Relaxed structures from a DFT study of interstitial B in InAl3P4 (P-43m)

They can include metastable forms and reference structures, such as a clean host or a free molecule. Learned potentials proposed many of the starting structures, and made any amorphous part.

A periodic cell (Al18BIn6P24, charge +2, atomic moments summing to 0.5 μB), relaxed in r2SCAN with forces of up to 0.11 eV/Å left:
49
Lattice="-5.5794 -5.5794 5.5794 -5.5794 5.5794 5.5794 -5.5794 0 -11.1589" pbc="T T T"
P -7.146 1.537 -7.159
P -9.725 -1.532 -7.01
Al -8.339 -2.81 -5.573
In -11.145 -0.028 -5.578
In -5.573 -0.009 -5.592
Al -8.382 2.756 -5.473
P -9.659 -4.194 -4.173
P -7.041 -1.442 -4.137
P -9.721 1.399 -4.077
Al -11.029 -2.827 -2.81
Al -5.579 -2.786 -2.795
Al -8.34 -0.019 -2.757
Al -2.82 -0.023 -2.836
Al -11.149 2.775 -2.782
Al -5.58 2.764 -2.794
P -7.021 -4.129 -1.463
P -4.113 -1.448 -1.456
P -9.712 4.131 -1.478
P -9.673 -1.47 -1.441
P -12.583 1.457 -1.439
P -7.024 1.461 -1.434
Al -8.335 -2.8 -0.001
In -11.152 -0.035 0.003
In -5.578 -0.01 -0.007
Al -8.402 2.776 -0.004
P -9.715 -4.118 1.425
P -7.061 4.108 1.431
P -12.605 -1.471 1.472
P -7.021 -1.443 1.467
P -9.719 1.446 1.452
P -4.018 1.531 1.564
Al -5.589 -2.806 2.767
Al -2.791 -0.144 2.785
Al -13.921 -0.016 2.801
Al -8.398 -0.015 2.769
Al -5.705 2.755 2.805
B -2.779 2.765 2.777
P -4.011 3.995 4.002
P -7.021 -4.179 4.063
P -9.712 -1.474 4.097
P -7.083 1.39 4.16
Al -8.358 -2.818 5.47
In -5.582 5.551 5.545
In -11.167 -0.034 5.561
Al -8.392 2.774 5.569
P -9.734 1.456 7.003
P -7.003 4.064 6.993
P -7.136 -1.576 7.136
Al -8.37 0.112 8.362

A periodic cell (Al18BIn6P24, charge -2, atomic moments summing to 0.4 μB), relaxed in r2SCAN with forces of up to 0.41 eV/Å left:
49
Lattice="-5.5794 -5.5794 5.5794 -5.5794 5.5794 5.5794 -5.5794 0 -11.1589" pbc="T T T"
P -7.027 -1.41 -9.625
P -7.131 1.51 -7.114
Al -8.398 -2.687 -5.617
In -5.851 -0.063 -5.581
In -11.105 -0.046 -5.597
Al -8.439 2.798 -5.603
B -7.576 -1.195 -4.495
P -9.716 -4.132 -4.172
P -9.841 1.571 -4.143
P -6.261 -1.213 -3.164
Al -8.443 0.01 -3.014
Al -11.18 -2.805 -2.84
Al -2.891 -0.044 -2.821
Al -5.619 2.751 -2.844
Al -11.208 2.838 -2.724
P -9.713 -1.461 -1.544
P -12.653 1.442 -1.451
P -7.137 1.499 -1.517
P -9.772 4.165 -1.398
P -3.893 -1.579 -1.294
In -5.655 -0.089 -0.228
Al -8.404 -2.82 -0.081
In -11.171 -0.053 -0.053
In -0.037 -0.003 -0.025
Al -8.395 2.813 -0.019
P -9.771 -4.159 1.36
P -12.657 -1.462 1.422
P -7.039 -1.514 1.353
P -9.62 1.325 1.4
P -4.228 1.42 1.353
P -7.08 4.092 1.475
Al -5.627 -2.844 2.701
Al -8.314 -0.087 2.749
Al -2.889 0.029 2.741
Al -14 -0.029 2.776
Al -5.61 2.745 2.762
Al -10.813 2.491 3.033
P -4.209 -1.499 3.998
P -7.086 -4.152 4.073
P -9.713 -1.499 4.07
P -12.601 1.347 4.132
P -7.017 1.387 4.117
P -4.17 4.118 4.084
Al -8.403 -2.826 5.548
In -11.17 -0.103 5.585
Al -8.218 2.709 5.705
P -7.054 -1.476 6.983
P -9.7 1.385 7.015
Al -8.364 -0.03 8.361

A periodic cell (Al18BIn6P24, charge +1), relaxed in r2SCAN with forces of up to 0.11 eV/Å left:
49
Lattice="-5.5794 -5.5794 5.5794 -5.5794 5.5794 5.5794 -5.5794 0 -11.1589" pbc="T T T"
P -7.028 -1.433 -9.697
P -7.076 1.413 -7.007
Al -8.358 -2.793 -5.682
Al -8.388 2.79 -5.594
In -11.122 -5.555 -5.544
In -5.59 -0.018 -5.548
P -9.734 1.485 -4.146
P -9.597 -4.032 -4.022
P -7.129 -1.537 -4.031
Al -11.265 -2.806 -2.777
B -8.36 -2.794 -2.796
Al -2.764 -0.005 -2.753
Al -8.37 0.123 -2.791
Al -11.18 2.794 -2.798
P -7.144 -4.03 -1.561
P -9.606 -1.541 -1.556
P -15.279 -1.436 -1.452
P -12.607 1.425 -1.496
P -4.1 -1.451 -1.433
P -7.009 1.485 -1.433
P -9.731 4.073 -1.424
In -11.143 -0.029 -0.042
In -5.577 -0.01 0.007
Al -8.354 2.787 0.018
Al -8.386 -2.796 0.101
P -12.589 -1.497 1.423
P -9.673 1.408 1.425
P -7.043 4.15 1.448
P -9.714 -4.149 1.502
P -7.026 -1.452 1.481
P -4.136 1.466 1.454
Al -11.146 -2.782 2.799
Al -5.585 -2.807 2.791
Al -13.954 -0.121 2.793
Al -8.35 -0.001 2.808
Al -2.813 0 2.77
Al -11.053 2.778 2.777
Al -5.583 2.812 2.788
P -4.139 -1.451 4.095
P -9.712 -1.435 4.119
P -7.03 1.469 4.123
P -7.016 -4.126 4.153
In -11.193 0.03 5.54
Al -8.39 -2.79 5.572
In -5.585 -0.006 5.566
Al -8.352 2.788 5.592
P -7.058 -1.449 7.012
P -9.727 1.454 7.013
Al -8.397 -0.008 8.334

A periodic cell (Al36BIn12P48, charge +3), relaxed in r2SCAN:
97
Lattice="5.5794 11.1589 5.5794 5.5794 5.5794 -11.1589 -5.5794 11.1589 -5.5794" pbc="T T T"
P 1.431 15.245 -12.592
Al 2.779 13.908 -11.164
In -0.011 16.725 -11.161
Al 2.788 19.512 -11.024
P 4.105 9.716 -9.727
P 1.448 12.598 -9.706
P -1.457 15.272 -9.712
P 4.088 15.283 -9.716
P 1.431 18.156 -9.672
P 4.146 20.868 -9.685
Al 5.448 8.36 -8.369
Al 2.76 11.138 -8.379
Al -0.007 13.935 -8.396
Al 5.591 13.975 -8.373
Al 5.583 25.068 -8.364
Al 2.781 16.726 -8.338
Al 0.007 19.513 -8.342
Al 5.571 19.523 -8.337
Al 2.797 22.291 -8.34
P 7.154 9.58 -7.151
P -1.44 12.589 -7.065
P 4.126 12.604 -7.083
P 4.093 7.01 -7.02
P 1.449 9.692 -7.037
P 1.439 15.238 -7.017
P 7.036 15.296 -7.03
P 4.11 18.182 -7.027
P 1.449 20.846 -7.021
P 7.03 20.857 -7.032
P 4.115 23.766 -7.036
Al -2.79 13.939 -5.711
Al 2.763 8.355 -5.586
In -0.001 11.145 -5.591
Al 2.817 13.933 -5.573
Al 8.383 13.977 -5.581
In 5.58 16.746 -5.57
In 0.063 16.811 -5.632
Al 2.786 19.516 -5.572
Al 8.339 19.528 -5.572
In 5.565 22.303 -5.583
Al 2.789 25.097 -5.585
In 5.53 11.23 -5.519
P 1.454 7.019 -4.132
P -1.432 9.666 -4.149
P 4.144 9.659 -4.142
P 1.488 12.576 -4.149
P 7.088 12.605 -4.125
P 4.139 15.267 -4.132
P 9.723 15.293 -4.09
P 1.455 18.185 -4.071
P 7.034 18.191 -4.116
P 4.12 20.843 -4.125
P -3.997 12.724 -3.997
P -1.572 15.158 -4.005
Al 2.781 5.558 -2.82
Al -0.005 8.328 -2.801
Al -2.793 11.003 -2.793
Al 2.822 11.147 -2.799
B -2.788 13.945 -2.794
Al 0.136 13.933 -2.792
Al 5.587 13.936 -2.794
Al 2.82 16.711 -2.782
Al 8.342 16.729 -2.785
Al 5.574 19.518 -2.791
Al -0.001 19.557 -2.776
Al 2.795 22.309 -2.817
P -1.584 12.722 -1.585
P 1.433 4.136 -1.475
P -1.466 7.025 -1.466
P 4.075 7.024 -1.453
P 1.445 9.702 -1.492
P 4.133 12.603 -1.47
P 7.035 15.263 -1.461
P 4.124 18.186 -1.465
P 1.476 15.289 -1.434
P -1.432 18.22 -1.432
P 1.492 20.872 -1.437
In -0.012 5.582 -0.013
Al 2.787 8.395 0.012
In 5.59 11.166 -0.001
Al 2.823 13.944 -0.009
In 0.011 16.738 0.01
In 5.577 16.724 -0.015
Al 2.795 19.488 0.004
In 0.07 11.101 0.068
P 1.433 7.058 1.432
P 4.128 15.278 1.449
P 4.131 9.716 1.455
P 7.044 12.611 1.454
P 1.46 12.65 1.459
P 1.464 18.18 1.464
Al 2.791 5.709 2.792
Al 2.792 11.152 2.791
Al 5.587 13.948 2.759
Al 2.789 16.713 2.789
P 4.12 12.655 4.119
In 5.508 11.103 5.507

A periodic cell (Al36BIn12P48, charge +1), relaxed in r2SCAN:
97
Lattice="5.5794 11.1589 5.5794 5.5794 5.5794 -11.1589 -5.5794 11.1589 -5.5794" pbc="T T T"
Al 2.788 11.159 -13.941
Al -0.001 13.96 -13.935
P 1.721 20.793 -12.695
P 4.101 12.6 -12.567
P 1.471 15.306 -12.621
In 0.018 16.764 -11.172
Al 2.788 13.97 -11.14
Al 2.938 19.471 -11.119
In 5.606 5.704 -11.013
P 3.82 9.865 -9.853
P 1.387 12.687 -9.719
P -1.468 15.319 -9.724
P 4.158 15.277 -9.701
P 1.484 18.205 -9.725
P 7.074 18.185 -9.658
P 4.149 20.883 -9.685
P 7.045 23.793 -9.68
Al 4.638 8.36 -8.36
B 6.645 8.368 -8.356
Al 5.601 13.936 -8.363
Al -0.022 14.01 -8.377
Al 2.805 16.727 -8.384
Al 0.02 19.522 -8.377
Al 5.569 19.514 -8.379
Al 2.774 22.315 -8.371
Al -2.791 11.171 -8.346
Al 2.65 11.254 -8.349
P -1.424 12.629 -7.058
P 4.134 12.585 -7.058
P 6.967 20.89 -7.078
P 1.419 9.716 -7.011
P 1.486 15.279 -7.045
P 7.044 15.276 -7.025
P 4.113 18.191 -7.047
P 9.707 18.213 -6.986
P 1.457 20.86 -7.028
P 4.097 23.794 -7.047
P 3.794 6.861 -6.874
In 5.624 11.047 -5.705
Al 8.228 19.512 -5.659
Al -2.791 8.383 -5.56
In -0.014 11.184 -5.554
Al 2.808 13.926 -5.587
Al -2.639 14.015 -5.602
Al 8.381 13.953 -5.571
In 5.556 16.722 -5.597
In 0.102 16.792 -5.588
Al 2.808 19.539 -5.576
In 5.546 22.342 -5.582
Al 2.65 8.374 -5.475
P 4.151 9.672 -4.168
P 7.022 12.556 -4.19
P -1.413 9.671 -4.113
P 1.497 12.59 -4.12
P -1.317 15.311 -4.138
P 4.121 15.265 -4.134
P 9.696 15.305 -4.095
P 1.497 18.243 -4.08
P 6.988 18.186 -4.12
P 4.117 20.881 -4.113
P 1.39 6.998 -4.048
P -3.858 12.694 -4.029
Al 0.005 2.789 -2.76
Al 2.796 5.578 -2.765
Al 2.818 11.114 -2.799
Al 0.088 13.95 -2.779
Al 5.544 13.871 -2.829
Al 8.208 16.624 -2.798
Al 2.809 16.733 -2.785
Al -2.614 16.788 -2.832
Al 5.553 19.537 -2.777
Al -0.02 8.341 -2.726
Al -2.639 11.109 -2.719
Al 0.048 19.59 -2.741
P 4.156 7.03 -1.453
P 4.108 12.581 -1.456
P 1.475 4.11 -1.417
P 1.494 9.662 -1.449
P -1.33 12.592 -1.431
P 6.937 15.191 -1.441
P 1.5 15.289 -1.422
P -1.396 18.238 -1.43
P 4.11 18.203 -1.443
P 1.453 20.953 -1.361
In 0.028 5.578 0.029
Al 2.83 8.35 0.019
In 0.093 11.124 0.037
In 5.588 11.162 0.01
Al 2.811 13.928 0.025
Al 8.353 13.944 0.012
In 0.034 16.746 0.015
In 5.551 16.726 0.008
P 1.495 7.013 1.486
P 4.149 9.701 1.475
P 7.033 12.617 1.48
P 4.125 15.272 1.484
Al 2.826 11.145 2.827

A periodic cell (Al36BIn12P48, charge -1), relaxed in r2SCAN:
97
Lattice="5.5794 11.1589 5.5794 5.5794 5.5794 -11.1589 -5.5794 11.1589 -5.5794" pbc="T T T"
P 1.45 18.231 -15.275
Al 2.766 16.789 -13.901
P 1.435 15.295 -12.617
P 4.102 18.211 -12.577
In 5.538 5.656 -11.152
In 0.002 11.234 -11.195
Al 2.786 13.961 -11.172
In 5.562 16.711 -11.168
In -0.027 16.755 -11.165
Al 2.794 19.551 -11.134
P 4.113 9.713 -9.717
P 7.036 12.617 -9.7
P 1.456 12.651 -9.702
P -1.482 15.314 -9.697
P 4.11 15.277 -9.694
P 1.455 18.198 -9.698
P 4.212 20.867 -9.745
P 6.971 18.117 -9.629
Al 5.559 8.381 -8.365
Al 0.105 8.566 -8.4
Al -2.798 11.199 -8.371
Al 2.829 11.207 -8.387
Al -0.017 13.981 -8.373
Al 5.599 13.97 -8.362
Al 2.781 16.739 -8.357
Al 2.864 22.314 -8.42
Al 5.567 25.128 -8.395
Al 8.315 16.734 -8.293
Al 5.572 19.51 -8.339
P 4.156 12.629 -7.054
P 1.468 20.912 -7.102
P 4.104 23.823 -7.058
P 4.093 7.053 -7.041
P 7.039 9.697 -7.042
P 1.548 9.789 -7.02
P -1.463 12.641 -7.035
P 1.456 15.28 -7.014
P 4.102 18.189 -6.997
P 9.673 18.244 -7.05
P 7.015 20.892 -7.04
P 6.992 15.286 -6.947
Al 2.76 2.832 -5.582
In -0.021 11.146 -5.595
In 5.566 11.132 -5.592
Al 2.769 13.878 -5.588
Al 8.394 13.929 -5.583
Al -2.801 13.981 -5.588
In -0.002 16.748 -5.577
Al 8.334 19.546 -5.585
Al 2.801 19.643 -5.644
Al 2.711 8.302 -5.527
Al -2.828 8.571 -5.461
In 5.453 16.681 -5.444
P 1.286 6.907 -4.287
P 7.105 12.536 -4.182
P 1.339 18.443 -4.232
P 4.134 20.943 -4.158
P 4.11 9.676 -4.142
P 1.445 12.561 -4.128
P -1.441 15.283 -4.118
P 9.693 15.313 -4.141
P 6.994 18.212 -4.116
P -1.445 9.793 -4.022
P 4.069 15.046 -4.013
Al 2.699 5.667 -2.872
Al 0.046 8.302 -2.861
Al -0.01 2.833 -2.814
Al 5.568 8.372 -2.794
Al 2.794 11.116 -2.781
Al 5.659 13.801 -2.81
Al -0.013 13.883 -2.805
Al -2.784 16.739 -2.791
Al 8.343 16.746 -2.789
Al -0.071 19.644 -2.772
Al 2.85 17.594 -2.717
B 3.215 15.65 -2.375
P 1.456 4.154 -1.475
P 4.106 7.039 -1.467
P -1.468 7.052 -1.477
P 1.432 9.677 -1.465
P 1.572 15.052 -1.514
P 7.027 15.256 -1.512
P -1.421 18.188 -1.472
P 4.128 12.554 -1.446
P 1.417 20.944 -1.439
P 4.277 18.704 -1.29
In 4.849 16.281 -0.729
In 0.138 16.684 -0.124
In -0.014 5.593 -0.019
Al 2.78 8.374 -0.005
In 5.584 11.136 0.007
Al 2.763 13.802 0.084
P 7.021 12.634 1.449
P 4.063 15.257 1.448
P 1.457 18.215 1.425
P 4.054 9.755 1.471
Al 2.786 16.747 2.768

A periodic cell (Al36BIn12P48, atomic moments summing to 0.3 μB), relaxed in r2SCAN with forces of up to 0.13 eV/Å left:
97
Lattice="5.5794 11.1589 5.5794 5.5794 5.5794 -11.1589 -5.5794 11.1589 -5.5794" pbc="T T T"
Al -0.004 13.974 -13.967
P 1.455 15.296 -12.62
Al 2.802 13.976 -11.157
In -0.004 16.747 -11.166
Al 2.794 19.516 -11.16
Al 2.758 8.482 -11.126
In -0.021 11.238 -11.148
P 4.118 9.743 -9.665
P 1.466 12.649 -9.69
P -1.457 15.264 -9.737
P 4.17 15.285 -9.697
P 1.471 18.18 -9.704
P 4.072 20.896 -9.706
Al 5.568 8.36 -8.383
Al 2.738 11.143 -8.352
Al 5.483 13.79 -8.387
Al -0.007 13.956 -8.368
Al 2.81 16.727 -8.371
Al 0.024 19.53 -8.379
Al 8.354 15.882 -8.348
B 8.289 17.85 -8.336
Al 5.542 19.648 -8.347
Al 2.762 22.289 -8.316
P -1.468 12.61 -7.051
P 4.154 18.197 -7.064
P 4.098 23.807 -7.059
P 4.112 7.032 -7.049
P 1.422 9.68 -7.036
P 7.035 9.676 -7.044
P 4.045 12.553 -7
P 1.467 15.275 -7.041
P 1.432 20.852 -6.985
P 7.01 20.957 -7.014
P 6.889 14.914 -6.882
In 0.016 5.659 -5.604
Al -2.804 8.397 -5.588
Al 2.792 8.374 -5.586
In 5.576 11.133 -5.582
In -0.005 11.167 -5.585
Al -2.799 13.938 -5.592
Al 2.784 13.954 -5.556
In 0 16.712 -5.585
In 5.645 16.743 -5.644
Al 2.816 19.516 -5.59
Al 8.386 13.789 -5.473
P -4.175 12.598 -4.177
P 4.178 15.28 -4.152
P 9.695 15.292 -4.169
P 1.53 18.126 -4.16
P 7.053 18.2 -4.151
P 1.471 7.068 -4.113
P -1.459 9.717 -4.127
P 4.121 9.694 -4.115
P 1.457 12.603 -4.113
P -1.461 15.255 -4.125
P 4.126 20.881 -4.143
P 6.999 12.543 -4.045
Al 0.041 2.907 -2.828
Al -2.792 5.62 -2.796
Al 2.81 5.568 -2.836
Al 0.002 8.396 -2.779
Al 2.787 11.147 -2.775
Al -2.797 11.172 -2.799
Al -0.001 13.933 -2.786
Al 5.571 13.942 -2.768
Al -2.784 16.706 -2.786
Al 2.843 16.711 -2.82
Al 8.363 16.73 -2.807
Al 0.098 19.381 -2.78
Al 5.569 19.522 -2.821
Al 2.774 22.308 -2.799
P 1.497 4.162 -1.462
P 4.161 6.981 -1.526
P -1.457 7.062 -1.457
P 1.453 15.317 -1.511
P 7.022 15.302 -1.457
P 4.103 18.226 -1.483
P 1.411 20.872 -1.467
P 1.463 9.706 -1.414
P -1.421 12.593 -1.42
P 4.1 12.618 -1.435
P -1.438 18.149 -1.442
Al 2.774 8.224 -0.089
Al 2.819 14.071 -0.052
In -0.024 5.561 -0.026
Al 8.341 13.944 -0.012
In 0.022 16.709 0.02
In 0.119 11.23 0.115
In 5.528 11.165 0.05
P 4.256 9.376 1.326
P 1.447 6.981 1.444
P 4.149 15.376 1.422
P 1.448 18.22 1.442
P 7.011 12.621 1.469
P 1.513 12.905 1.502
P 4.039 12.893 4.031
In 5.445 11.232 5.443

A periodic cell (Al36BIn12P48, charge +2, atomic moments summing to 0.4 μB), relaxed in r2SCAN with forces of up to 0.12 eV/Å left:
97
Lattice="5.5794 11.1589 5.5794 5.5794 5.5794 -11.1589 -5.5794 11.1589 -5.5794" pbc="T T T"
Al 2.765 16.732 -13.964
P 1.456 15.268 -12.641
P 4.095 18.178 -12.618
Al 2.824 8.401 -11.176
In 0.027 11.19 -11.183
Al -2.759 13.962 -11.199
Al 2.81 13.965 -11.178
In 0.01 16.74 -11.188
Al 2.768 19.531 -11.178
In 5.558 22.317 -11.148
P 4.149 9.726 -9.717
P 1.484 12.634 -9.723
P -1.437 15.282 -9.728
P 4.154 15.302 -9.733
P 1.467 18.192 -9.722
P 7.036 18.179 -9.683
P 4.135 20.837 -9.729
Al 2.824 5.6 -8.407
Al 0.039 8.419 -8.386
Al 5.597 8.385 -8.39
Al -2.759 11.171 -8.399
Al 2.82 11.189 -8.394
Al 0.034 13.965 -8.399
Al 5.613 13.976 -8.399
Al 2.82 16.755 -8.402
Al 0.017 19.52 -8.393
Al 5.601 19.549 -8.364
Al 2.817 22.344 -8.405
Al 5.597 25.101 -8.418
P 4.146 7.048 -7.065
P 7.048 9.721 -7.055
P 4.157 12.644 -7.073
P 1.48 15.31 -7.07
P 7.078 15.286 -7.054
P 4.126 18.235 -7.069
P 1.448 20.908 -7.085
P 4.146 23.785 -7.074
P 1.498 9.757 -7.019
P -1.422 12.648 -7.042
P 7.056 20.883 -7.05
Al 2.88 14.035 -5.656
In 0.035 5.604 -5.628
Al -2.763 8.387 -5.625
Al 2.814 8.363 -5.604
In -0.036 11.134 -5.586
In -5.556 11.183 -5.603
In 5.603 11.194 -5.615
Al -2.786 13.96 -5.6
Al 8.423 13.953 -5.611
In 0.038 16.765 -5.614
In 5.654 16.819 -5.646
Al 2.807 19.576 -5.609
P 4.169 9.698 -4.17
P 7.075 12.632 -4.165
P -1.45 15.321 -4.173
P 9.734 15.296 -4.159
P 4.206 15.356 -4.206
P 1.49 18.226 -4.162
P 4.154 20.888 -4.153
P 1.482 7.038 -4.148
P -1.447 9.701 -4.11
P -4.105 12.631 -4.141
P 7.076 18.242 -4.137
P 1.597 12.741 -4.034
Al 5.66 14.031 -2.885
Al 2.884 16.803 -2.882
Al 0.029 2.803 -2.799
Al -2.767 5.585 -2.799
Al 2.809 5.574 -2.816
Al 0.014 8.338 -2.809
Al 2.796 11.013 -2.798
Al -0.138 13.947 -2.802
Al 0.05 19.551 -2.821
B 2.259 13.408 -2.273
P 4.03 12.745 -1.601
P 1.595 15.178 -1.594
P 1.473 4.137 -1.471
P -1.447 7.042 -1.472
P 4.139 7.038 -1.486
P 1.445 9.671 -1.45
P 7.075 15.307 -1.489
P -1.4 18.187 -1.515
P 4.162 18.232 -1.493
P 1.484 20.891 -1.483
In 0.018 5.594 -0.017
Al 2.809 8.344 -0.02
In 5.591 11.136 0.02
In 0.022 11.18 -0.027
Al 2.805 13.949 0.135
P 1.476 7.045 1.44
P 4.116 9.706 1.436
P 7.043 12.642 1.413
P 4.178 15.32 1.444
P 1.503 18.179 1.399
Al 2.795 5.587 2.768
Al 2.822 11.166 2.8
P 4.148 12.639 4.103

A periodic cell (Al36BIn12P48, charge +3), relaxed in r2SCAN with forces of up to 0.12 eV/Å left:
97
Lattice="5.5794 11.1589 5.5794 5.5794 5.5794 -11.1589 -5.5794 11.1589 -5.5794" pbc="T T T"
P 1.489 15.273 -12.604
In -0.121 16.61 -11.263
Al 2.795 13.887 -11.167
Al 2.867 19.586 -11.215
P 4.198 20.911 -9.775
P 4.128 9.675 -9.713
P 1.466 12.582 -9.702
P 4.168 15.214 -9.75
P -1.457 15.254 -9.671
P 1.573 18.264 -9.546
Al 2.878 22.359 -8.453
Al 5.599 8.356 -8.394
Al 2.793 11.116 -8.377
Al 0 13.883 -8.369
Al 5.581 13.887 -8.375
Al 2.799 16.5 -8.378
Al 5.641 19.581 -8.449
Al 5.591 25.101 -8.383
Al 0.003 8.351 -8.339
Al -2.784 11.129 -8.338
B 2.426 19.123 -8.011
P 3.97 18.265 -7.151
P 1.589 20.659 -7.166
P 7.03 15.263 -7.068
P 4.12 7.061 -7.041
P 1.453 9.687 -7.033
P 7.032 9.686 -7.037
P -1.464 12.594 -7.03
P 4.114 12.586 -7.047
P 1.425 15.214 -7.006
P 7.04 20.843 -7.037
P 4.135 23.769 -7.041
Al 2.752 8.349 -5.577
Al -2.774 8.368 -5.572
In 0 11.143 -5.578
In 5.589 11.156 -5.599
Al -2.79 13.928 -5.579
Al 2.786 13.887 -5.577
Al 8.383 13.94 -5.576
In -0.006 16.715 -5.574
Al 8.395 19.513 -5.606
In 5.598 22.313 -5.597
Al 2.793 25.101 -5.605
In 5.676 16.622 -5.48
Al 2.804 19.508 -5.383
P 4.093 9.718 -4.167
P 1.448 7.012 -4.121
P -1.446 9.695 -4.121
P -4.116 12.596 -4.127
P 1.45 12.593 -4.112
P 7.036 12.603 -4.13
P -1.453 15.26 -4.127
P 4.099 15.259 -4.134
P 9.711 15.276 -4.129
P 1.435 18.146 -4.08
P 7.04 18.214 -4.131
P 4.169 20.878 -4.094
Al 2.747 5.546 -2.789
Al -0.012 8.344 -2.795
Al 5.383 8.346 -2.801
Al 2.756 11.124 -2.794
Al -2.78 11.15 -2.808
Al 0.002 13.938 -2.795
Al 5.604 13.946 -2.795
Al -2.78 16.71 -2.797
Al 2.803 16.713 -2.762
Al 8.375 16.717 -2.798
Al 0.006 19.52 -2.764
P 1.448 4.088 -1.455
P -1.46 7.002 -1.473
P 1.446 9.672 -1.459
P -1.456 12.598 -1.462
P 4.116 12.602 -1.506
P 1.468 15.255 -1.463
P 7.037 15.282 -1.459
P -1.474 18.198 -1.477
P 4.119 18.183 -1.453
P 4.077 6.984 -1.437
P 1.457 20.845 -1.446
In 0.072 16.806 -0.066
In -0.005 5.556 -0.01
Al 2.753 8.339 -0.001
In 0.01 11.148 -0.024
Al 2.792 13.94 0
In 5.572 16.727 -0.001
In 0.007 22.31 -0.003
In 5.44 11.283 0.13
P 4.124 9.65 1.445
P 1.464 12.585 1.444
P 4.133 15.254 1.443
P 1.459 6.995 1.459
P 7.081 12.593 1.451
P 1.483 18.198 1.464
Al 2.8 11.146 2.784
Al 5.58 13.93 2.785
Al 2.799 16.709 2.772
P 4.131 12.589 4.105

A periodic cell (Al36BIn12P48, charge +3), relaxed in r2SCAN with forces of up to 0.15 eV/Å left:
97
Lattice="5.5794 11.1589 5.5794 5.5794 5.5794 -11.1589 -5.5794 11.1589 -5.5794" pbc="T T T"
P 1.451 18.176 -15.283
Al 2.747 16.705 -13.953
Al 2.797 11.134 -13.924
P 4.118 12.597 -12.615
P 1.449 15.243 -12.623
P 4.072 18.141 -12.596
Al 2.808 8.371 -11.159
In 0.012 11.154 -11.168
Al 2.792 13.931 -11.165
In -0.004 16.712 -11.18
In 5.574 16.715 -11.161
Al 2.752 19.5 -11.162
In 5.493 22.386 -11.085
P 4.133 9.696 -9.706
P 1.465 12.601 -9.711
P 7.026 12.595 -9.699
P -1.449 15.259 -9.719
P 4.127 15.264 -9.711
P 7.012 18.142 -9.662
P 1.456 18.152 -9.71
P 4.128 20.811 -9.724
Al 5.571 8.35 -8.378
Al 8.335 11.132 -8.378
Al 2.799 11.153 -8.394
Al 0.02 13.938 -8.399
Al 5.581 13.939 -8.38
Al 2.799 16.714 -8.384
Al 0.002 19.466 -8.383
Al 2.807 22.31 -8.387
Al 5.582 25.085 -8.387
Al 8.384 16.711 -8.345
Al 5.584 19.52 -8.35
P 4.123 7.007 -7.057
P 4.107 18.198 -7.063
P 1.456 20.84 -7.083
P 4.134 23.749 -7.06
P 1.492 9.694 -7.03
P 7.028 9.678 -7.042
P -1.458 12.643 -7.045
P 4.122 12.6 -7.046
P 7.054 15.248 -7.048
P 1.455 15.267 -7.042
P 7.038 20.847 -7.034
In -0.127 11.027 -5.692
In 5.657 16.805 -5.651
In 0.023 5.576 -5.599
Al 2.797 8.31 -5.591
In 5.585 11.148 -5.608
Al -2.827 13.933 -5.581
Al 8.381 13.932 -5.585
Al 2.871 14.013 -5.639
In 0.009 16.734 -5.606
Al 2.807 19.521 -5.583
Al 2.819 25.095 -5.612
P 4.167 9.639 -4.172
P -1.489 15.303 -4.171
P 4.204 15.342 -4.206
P 1.47 7.007 -4.125
P -1.457 9.674 -4.093
P 7.041 12.583 -4.144
P 9.715 15.256 -4.143
P 1.457 18.182 -4.142
P 7.068 18.204 -4.118
P 4.134 20.858 -4.135
P 1.569 12.703 -3.953
Al 5.641 14.007 -2.88
Al 2.877 16.78 -2.878
Al 0.006 2.774 -2.762
Al 2.796 5.538 -2.801
Al 0.001 8.304 -2.794
Al 2.796 10.925 -2.801
Al -0.206 13.931 -2.799
Al 8.383 16.712 -2.81
Al 0.027 19.523 -2.801
Al 5.592 19.523 -2.809
Al 2.798 22.298 -2.803
B 2.397 13.549 -2.407
P 3.952 12.704 -1.575
P 1.561 15.111 -1.562
P 1.455 4.113 -1.457
P 4.117 7.009 -1.472
P 7.039 15.266 -1.464
P -1.452 18.174 -1.511
P 4.139 18.188 -1.467
P 1.46 20.862 -1.465
P 1.426 9.634 -1.43
In -0.002 5.565 -0.005
Al 2.786 8.305 -0.002
Al 2.797 19.522 -0.03
In -0.002 22.31 -0.005
In 5.691 11.032 0.103
Al 2.8 13.932 0.201
P 4.098 9.676 1.441
P 7.045 12.64 1.444
P 1.503 18.168 1.437
P 4.172 15.303 1.482
P 4.123 12.603 4.12

A periodic cell (Al18BIn6P24, charge +3), relaxed in r2SCAN with forces of up to 0.19 eV/Å left:
49
Lattice="-5.5794 -5.5794 5.5794 -5.5794 5.5794 5.5794 -5.5794 0 -11.1589" pbc="T T T"
P -7.014 1.442 -7.111
Al -8.387 2.805 -5.783
Al -8.423 -2.749 -5.574
In -5.669 0.102 -5.51
P -9.757 -4.083 -4.16
P -7.042 -1.464 -4.141
P -9.621 1.616 -4.03
B -8.76 3.15 -3.158
Al -5.577 -2.753 -2.77
Al -11.171 -2.747 -2.829
Al -2.786 0.009 -2.779
Al -11.38 2.795 -2.787
Al -8.312 -0.026 -2.724
Al -5.536 2.729 -2.719
P -9.627 4.034 -1.612
P -9.722 -1.47 -1.451
P -4.126 -1.432 -1.468
P -7.015 -4.068 -1.424
P -12.72 1.432 -1.42
P -6.996 1.408 -1.406
In -11.098 0.098 -0.091
Al -8.35 -2.753 0.025
In -5.535 -0.038 0.049
In -0.036 0.005 -0.017
Al -8.321 2.728 0.041
P -9.682 -4.12 1.437
P -1.518 -1.43 1.421
P -4.135 1.492 1.446
P -7.067 4.148 1.434
P -7.04 -1.434 1.477
P -9.739 1.455 1.483
P -12.789 -1.553 1.566
Al -2.832 0.025 2.746
Al -5.612 2.804 2.744
Al -5.603 -2.78 2.797
Al -8.375 -0.002 2.793
Al -13.959 0.217 2.794
P -7.046 -4.109 4.125
P -9.712 -1.438 4.121
P -4.119 -1.413 4.118
P -7.07 1.513 4.103
In -5.716 -0.054 5.451
Al -8.377 -2.779 5.565
In -11.166 -0.001 5.58
Al -8.422 2.799 5.566
P -7.055 -1.409 7.046
P -9.74 1.483 7.026
Al -8.438 0.02 8.33
P -9.76 -1.426 9.656
